tetragonal PtVO₄ [#109]; r2SCAN+rVV10; magnetic moment 0.00 μB/atom
RbKPbO3 [C2/c]; r²SCAN; magnetic moment 0.00 μB/atom
trigonal TlCr(SO₄)₂ [#147]; r²SCAN (remark: the magnetic order is undecided); magnetic moment 0.25 μB/atom
Ti3Cr4As7 [R-3m]; r²SCAN (remark: the magnetic order is undecided); magnetic moment 0.00 μB/atom
monoclinic C₄O₄N₂SBr₂ [#15]; r2SCAN+D4; magnetic moment 0.00 μB/atom
ThRu2P2 [Pnma]; r²SCAN; magnetic moment 0.00 μB/atom
Np4As2Te [I-42d]; PBE; magnetic moment 2.71 μB/atom
triclinic Li₇NbO₆ [#1]; r²SCAN; magnetic moment 0.00 μB/atom
TiRuO4 [I41md]; r²SCAN; magnetic moment 0.00 μB/atom
tetragonal potassium iron trifluoride (KFeF₃) [#140]; r2SCAN+U; magnetic moment 0.00 μB/atom
tetragonal LuZrRhZn [#129]; r²SCAN; magnetic moment 0.00 μB/atom
PbZrF6 [Fm-3m]; PBE; magnetic moment 0.00 μB/atom